DFT results

transition-state theory on r2SCAN+rVV10 predicts that the reaction Mo(CO)6 → Mo(CO)5* + CO at a full inhibitor layer of 2,2,6,6-tetramethyl-3,5-heptanedione (enol) (bound by Hthd + OH* → C11H19O2* + H2O; 1.8 per nm²) on amorphous Al2O3 film surface with an areal OH density of 7.2/nm² (cell footprint 1.11 nm², gas pressure set to 10 Pa) (remark: not checked against measurements; a structure isn't fully relaxed; from a constrained structure, not a true saddle; one patch of a glass that a learned potential made; the slab has a lower form; with estimated vibrations) has a log10 of the first-order pre-exponential factor for reaction of the adsorbed species in s⁻¹ at 250 °C of 12.3 and a log10 of the first-order rate constant for reaction of the adsorbed species, in s⁻¹, at 250 °C of -33.2.

transition-state theory on r2SCAN+rVV10 gives the reaction Ru(tmm)(CO)3 → Ru(tmm)(CO)2* + CO* (Ru(tmm)(CO)3 = tricarbonyl(trimethylenemethane)ruthenium) at a full inhibitor layer of (dimethylamino)trimethylsilane (bound by SiMe3(NMe2) → SiC5H14N* + ½ H2; 2.0 per nm²) on clean W(110) (cell footprint 1.48 nm², gas pressure set to 10 Pa) (remark: not checked against measurements; from a constrained structure, not a true saddle; the inhibitors move aside, over an unknown barrier; the rate leaves out the wait in a deeper state, so may be far too fast; the top may be a constrained point on the way into the layer; with estimated vibrations) a log10 of the first-order pre-exponential factor for reaction of the adsorbed species in s⁻¹ at 250 °C of 12.1 and a log10 of the first-order rate constant for reaction of the adsorbed species, in s⁻¹, at 250 °C of -1.7.